{"compound": "Rh(111) coating on N-terminated Ta2N(−12−11) (ε-Fe2N structure)", "method": "r2SCAN+rVV10", "remark": "this method failed its lab check", "separation work [J/m²]": 4.41, "work of adhesion W_ad (at most 2γ_metal) [J/m²]": 4.41, "contact angle θ [deg]": 49}
{"compound": "C2/c PrNbO4(110) on P63mc CdS(11-20)", "method": "r2SCAN+rVV10", "ideal work of separation (W_sep) [J/m²]": 0.74, "shortest interatomic distance across the interface [Å]": 2.19, "interface dipole potential step ΔV [eV]": -1.04}
{"compound": "YRh2(111)/Fe3C(010)", "method": "r2SCAN+rVV10", "ideal work of separation (W_sep) [J/m²]": 3.87, "shortest interatomic distance across the interface [Å]": 2.51, "contact potential [eV]": -0.75}
{"compound": "Pnma PrScO3(100) on Pnma LaFeO3(100)", "method": "r2SCAN+rVV10", "ideal work of separation (W_sep) [J/m²]": 2.90, "shortest interatomic distance across the interface [Å]": 2.02, "interface dipole potential step ΔV [eV]": -0.31}
{"compound": "Ga2AsP(001) [zincblende (100)]/TiO2(112) (I41/amd)", "method": "r2SCAN+rVV10", "ideal work of separation (W_sep) [J/m²]": 0.67, "shortest interatomic distance across the interface [Å]": 1.96, "interface dipole potential step ΔV [eV]": -0.50}
{"compound": "CaIn2P2(0001)/ScVO4(100)", "method": "r2SCAN+rVV10", "ideal work of separation (W_sep) [J/m²]": 1.04, "shortest interatomic distance across the interface [Å]": 2.12, "interface dipole potential step ΔV [eV]": -0.91}
{"compound": "I4/mmm Pa(110) on P6/mmm LaZn5(0001)", "method": "r2SCAN+rVV10", "ideal work of separation (W_sep) [J/m²]": 3.27, "shortest interatomic distance across the interface [Å]": 3.04, "contact potential [eV]": -0.97}
{"compound": "Ni2Ge(001)/TaIr3(100)", "method": "r2SCAN+rVV10", "ideal work of separation (W_sep) [J/m²]": 4.80, "shortest interatomic distance across the interface [Å]": 2.32, "contact potential [eV]": -0.26}